DFT results

Formula & Symmetry & System & Functional & Remark & Result \\
\hline
sinoite (disilicon dinitride oxide) & - & Bi-on-Si substitution, N↑ − N↓ equivalent to 1 μB at q = -2 and 0 μB at q = -3, higher-lying local minimum at q = -2 & hybrid DFT (HSE06) & it has rearranged away from the named sites; one charge is never the lowest (negative U); the same atoms are lower as another defect; one vibration describes it poorly; such barriers missed their lab check, and real ones can be far lower & classical electron-capture energy barrier from the crossing of the configuration-coordinate curves, initial charge -2 0.34 eV; Marcus barrier for electron capture in charge state -2 0.00 eV; Marcus-theory energy barrier to hole capture, initial charge -3 2.30 eV \\
atomic I adsorbed on Si-terminated C54-TiSi2(111) precovered with 6.6 I per nm² & - & surface cell area 1.36 nm² & optB88-vdW//rev-vdW-DF2 & the same calculation in rev-vdW-DF2 missed its lab check on clean surfaces; the surface itself rearranges & adsorbate binding energy (negative = attractive) -1.57 eV; change in E_ads with respect to the pristine surface (positive = less strongly bound) 0.87 eV \\
o-hafnium(IV) oxide & Pca21 & Al–Ti complex (Al(Hf)–Ti(Hf)), charge 0, spin 1/2, about C1 symmetry, nucleus: O with 1 Al at 1.88 Å, 1 Hf at 2.23 Å and 1 Ti at 2.70 Å, with the most spin & hybrid DFT (HSE06) & a lower, rearranged state exists; the electron may be partly the host's own & p-projected spin magnetization within the atom's PAW sphere 0.608 electrons \\
C & Fd-3m & Mn on C's site, charge 0, spin 1/2, about D2d symmetry, nucleus: C with 4 C at 1.51 to 1.55 Å, 2.55 Å from the atom with the most spin, mean of 4 alike & r2SCAN on HSE06 geometries & in a test radical the isotropic part was over 25% off the all-electron value & isotropic HFCC for ¹³C 27.7 MHz; dipolar ¹³C hyperfine coupling constant T (A∥ = a_iso + 2T) 2.61 MHz \\